First-principles data

According to DD-RSH-CAM, Ba_Tl in monoclinic Tl2Rb3I5 in No. 12 has a (+/0) donor level above the valence band of 4.68 eV and a donor ionization energy (+/0) of 0.13 eV.
At the HSE06 level, Zn_W in 2H-WSe2 (remark: further charges may be stable) shows an acceptor ionization energy (0/-) of 0.38 eV, a (0/-) acceptor level below the conduction band of 1.15 eV, a (-/2-) double acceptor level above the valence band of 1.20 eV and a (-/2-) double acceptor level below the conduction band of 0.32 eV.
At the r²SCAN with HSE06 band edges level, v_H in tetragonal Na2LiN3H6 in No. 84 (site 8k at 0.24 0.31 0.43) (remark: further charges may be stable) shows an acceptor ionization energy (0/-) of 2.19 eV and a (0/-) acceptor level below the conduction band of 1.80 eV.
At the r²SCAN with HSE06 band edges level, Li on Cd's site in CdGaON in Pca21 shows an acceptor ionization energy (0/-) of 0.82 eV and a (0/-) acceptor level below the conduction band of 0.83 eV.
At the r²SCAN with HSE06 band edges level, Cl_O in monoclinic LuYO4 in No. 8 (site 2a at 0.59 0 0.78) shows a (+/0) donor level above the valence band of 2.24 eV, a donor ionization energy (+/0) of 3.61 eV, an acceptor ionization energy (0/-) of 2.65 eV and a (0/-) acceptor level below the conduction band of 3.20 eV.
According to DD-RSH-CAM, C on O's site in Ag2SiO3 in P212121 (site 4a at 0.2 0.65 0.71) has a (+/0) donor level above the valence band of 0.78 eV, a donor ionization energy (+/0) of 2.37 eV, an acceptor ionization energy (0/-) of 2.43 eV and a (0/-) acceptor level below the conduction band of 0.72 eV.
According to r2SCAN, Au on Si's site next to interstitial F in diamond cubic Si in Fd-3m has a (2+/+) double donor level above the valence band of -0.03 eV, a (+/0) donor level above the valence band of 0.21 eV and an acceptor ionization energy (0/-) of 0.67 eV.
According to r²SCAN with HSE06 band edges, v_Y in tetragonal YSF (remark: further charges may be stable) has a (+/-) transition level above the valence band of 1.01 eV, a (+/-) transition level below the conduction band of 1.27 eV, a (-/2-) double acceptor level above the valence band of 1.10 eV, a (-/2-) double acceptor level below the conduction band of 1.18 eV, a (2-/3-) triple acceptor level above the valence band of 1.18 eV and a (2-/3-) triple acceptor level below the conduction band of 1.10 eV.
According to r²SCAN+rVV10 with HSE06 band edges, In_Mg in tetragonal SnIn2MgAs4 in No. 121 has a (+/0) donor level above the valence band of 0.91 eV and a donor ionization energy (+/0) of 0.01 eV.
According to HSE06, Al on Sn's site next to F on O's site in rutile SnO2 in P42/mnm has a (+/0) donor level above the valence band of 0.37 eV and a donor ionization energy (+/0) of 2.47 eV.
According to r²SCAN with HSE06 band edges, Zn_Li in tetragonal LiBO2 in No. 122 (remark: further charges may be stable) has a (+/-) transition level above the valence band of 7.01 eV and a (+/-) transition level below the conduction band of 2.20 eV.
At the r²SCAN+rVV10 with HSE06 band edges level, v_Mg in MgEr2Se4 spinel (remark: 4f levels left out) shows a (-/2-) double acceptor level above the valence band of 0.56 eV and a (-/2-) double acceptor level below the conduction band of 1.62 eV.
At the HSE06 level, Al_Mg in cubic HgMg3Se4 in No. 215 shows a (+/0) donor level above the valence band of 2.30 eV and a donor ionization energy (+/0) of 0.03 eV.
At the HSE06 level, interstitial H in HfZrO4 in P-4m2 shows a (+/-) transition level above the valence band of 4.07 eV and a (+/-) transition level below the conduction band of 1.89 eV.
According to HSE06, Mn on Mg's site in BaMgO2 in P4/nmm has a (2+/+) double donor level above the valence band of 1.06 eV, a (2+/+) double donor level below the conduction band of 3.13 eV, a (+/0) donor level above the valence band of 2.64 eV and a donor ionization energy (+/0) of 1.55 eV.
At the HSE06 level, Fe_Cu in monoclinic AlCuTeSe in No. 9 shows a (+/0) donor level above the valence band of 1.04 eV and a donor ionization energy (+/0) of 1.12 eV.